Calculated properties

Compound, Symmetry, System, Theory, Remark, Result, measured
Hf2Ba2Se3Te3, P-6m2, at a pressure of 2 GPa, LAK, -, average DOS within approximately ±0.2 eV of the Fermi level 0.130 states/eV per atom, -
Mo2VZrSi4, Pmm2, -, optB88-vdW, -, average DOS within approximately ±0.2 eV of the Fermi level 0.687 states/eV per atom, -
InSb3STe2Se3, Cm, on the lattice of BiSb3STe2Se3, DFT-PBE, doubtful, average DOS within approximately ±0.2 eV of the Fermi level 0.069 states/eV per atom, -
NbTaZr2N4, P2/m, at a pressure of 8 GPa, DFT-PBEsol, -, average DOS within approximately ±0.2 eV of the Fermi level 0.351 states/eV per atom, -
RuHfSr2O6, P4/mmm, (110)-plane biaxial strain: -1.5%, optB88-vdW, -, average DOS within approximately ±0.2 eV of the Fermi level 0.413 states/eV per atom; spin polarisation in the vicinity of the Fermi level -1.73 %; largest atomic spin magnetic moment 0.537 Bohr magnetons, -
CrMnCl6, R3, -, DFT-PBE, -, average DOS within approximately ±0.2 eV of the Fermi level 0.670 states/eV per atom; spin polarisation in the vicinity of the Fermi level 100 %; largest atomic spin magnetic moment 3.877 Bohr magnetons, -
Co2NiSi6, I4/mmm, +1% uniaxial strain along [110], AM05, -, average DOS within approximately ±0.2 eV of the Fermi level 0.252 states/eV per atom, -
C54 TiSi2, -, -, DFT-PBEsol, -, average DOS within approximately ±0.2 eV of the Fermi level 0.363 states/eV per atom; direction-averaged Drude plasma frequency 5.137 eV; ρ0λ averaged over transport directions 12.26 10⁻¹⁶ Ω m², plasma energy = 4.2 eV (optical)
Sn3Ag2, P-3m1, -, DFT-PBEsol, -, average DOS within approximately ±0.2 eV of the Fermi level 0.448 states/eV per atom, -
SnReS2Se2, P3m1, +1% biaxial strain in the (0001) plane, DFT-r2SCAN, -, average DOS within approximately ±0.2 eV of the Fermi level 0.353 states/eV per atom, -
Cu2SrO3, Cmmm, at a pressure of 1.5 GPa, DFT (LDA), -, average DOS within approximately ±0.2 eV of the Fermi level 0.297 states/eV per atom, -
WHfC2, P4/mmm, -, PW91, -, average DOS within approximately ±0.2 eV of the Fermi level 0.351 states/eV per atom; average band velocity magnitude at EF 7.713 10⁵ m/s, -
Al3NiPt, P3m1, -, DFT-PBEsol, -, average DOS within approximately ±0.2 eV of the Fermi level 0.209 states/eV per atom, -
TaFeSr2O6, P4/mmm, -, WC, -, average DOS within approximately ±0.2 eV of the Fermi level 0.256 states/eV per atom; spin polarisation in the vicinity of the Fermi level -45.43 %; largest atomic spin magnetic moment 3.316 Bohr magnetons, -
ZrCoH3, Cmcm, "+3% biaxial strain in the (001) plane, other dimensions held", DFT-PBE, -, "average DOS within approximately ±0.2 eV of the Fermi level 0.366 states/eV per atom; spin polarisation in the vicinity of the Fermi level 6.17 %; largest atomic spin magnetic moment 0.706 Bohr magnetons; elastic strain energy 13.81 meV/atom; average in-plane normal stress (+ tensile, − compressive) 9.275 GPa", -
Ge3C2, Imm2, at 8 GPa, rev-vdW-DF2, -, average DOS within approximately ±0.2 eV of the Fermi level 0.136 states/eV per atom, -
SnCdTe2, P4mm, -, rev-vdW-DF2, -, average DOS within approximately ±0.2 eV of the Fermi level 0.396 states/eV per atom; average band velocity magnitude at EF 4.609 10⁵ m/s, -
PtPdSi2, P2_1/m, -, revTPSS, -, average DOS within approximately ±0.2 eV of the Fermi level 0.266 states/eV per atom, -
fcc Au, -, at a pressure of 16 GPa, DFT-PBE, -, average DOS within approximately ±0.2 eV of the Fermi level 0.273 states/eV per atom; average band velocity magnitude at EF 13.71 10⁵ m/s, -
InSc2, P6_3/mmc, (10-10)-plane biaxial strain: -2.4%, DFT-PBEsol, -, "average DOS within approximately ±0.2 eV of the Fermi level 1.341 states/eV per atom; elastic strain energy 11.21 meV/atom; average in-plane normal stress (+ tensile, − compressive) -3.477 GPa", -
Ni2GeSi, P2_1, -, DFT-PBEsol, -, average DOS within approximately ±0.2 eV of the Fermi level 0.360 states/eV per atom, -
WMoN2, P3m1, +0.75% biaxial strain in the (11-20) plane, AM05, -, "average DOS within approximately ±0.2 eV of the Fermi level 0.648 states/eV per atom; elastic strain energy 1.958 meV/atom; average in-plane normal stress (+ tensile, − compressive) 3.540 GPa", -
RuZrBa2O6, Fm-3m, (001)-plane biaxial strain: -3%, DFT-PBEsol, -, average DOS within approximately ±0.2 eV of the Fermi level 0.269 states/eV per atom; spin polarisation in the vicinity of the Fermi level -83.50 %; largest atomic spin magnetic moment 1.034 Bohr magnetons, -
TaNbN2, P3m1, -, DFT (LDA), -, average DOS within approximately ±0.2 eV of the Fermi level 0.254 states/eV per atom; average band velocity magnitude at EF 3.267 10⁵ m/s, -
Fe2BiTiO6, R3, "+4.5% biaxial strain in (0001), no Poisson relaxation", DFT-PBEsol, -, "average DOS within approximately ±0.2 eV of the Fermi level 0.791 states/eV per atom; largest atomic spin magnetic moment 3.624 Bohr magnetons; average in-plane normal stress (+ tensile, − compressive) 14.51 GPa", -
NbZrHfN3, I4mm, (110)-plane biaxial strain: -2%, DFT-r2SCAN, "doubtful: the average over energy may be far from the value at the Fermi level itself, and can even change the other way", average DOS within approximately ±0.2 eV of the Fermi level 0.315 states/eV per atom, -
Fe2PCl, P4mm, -2% strain applied along the [110] axis, rev-vdW-DF2, -, average DOS within approximately ±0.2 eV of the Fermi level 0.633 states/eV per atom; average band velocity magnitude at EF 2.381 10⁵ m/s; spin polarisation in the vicinity of the Fermi level -22.91 %; largest atomic spin magnetic moment 2.069 Bohr magnetons; elastic strain energy 3.833 meV/atom; uniaxial tensile stress (negative in compression) -3.706 GPa, -
NaInO, P4/mmm, -, DFT-PBE, -, average DOS within approximately ±0.2 eV of the Fermi level 0.222 states/eV per atom; average band velocity magnitude at EF 5.271 10⁵ m/s, -
TaZrC2, R-3m, -, DFT-r2SCAN, -, average DOS within approximately ±0.2 eV of the Fermi level 0.268 states/eV per atom; average band velocity magnitude at EF 7.711 10⁵ m/s, -
PtZrSe4, P-3m1, -, GFN1-xTB (tight binding), doubtful: it relaxed to a cell whose proportions differ from the given one's by over 8%, average DOS within approximately ±0.2 eV of the Fermi level 0.383 states/eV per atom, -
TaTiCN, P4/mmm, -, DFT-PBEsol, -, average DOS within approximately ±0.2 eV of the Fermi level 0.360 states/eV per atom; average band velocity magnitude at EF 7.667 10⁵ m/s; Voigt–Reuss–Hill shear modulus 214.8 GPa; Hill-averaged Young's modulus 526.8 GPa; stiffness matrix element C11 589.7 GPa; stiffness matrix element C12 244.2 GPa, -
Si2GeSn, P3m1, -2.25% uniaxial strain along [1-100], DFT-PBEsol, -, average DOS within approximately ±0.2 eV of the Fermi level 0.134 states/eV per atom; elastic strain energy 2.877 meV/atom; uniaxial tensile stress (negative in compression) -1.762 GPa, -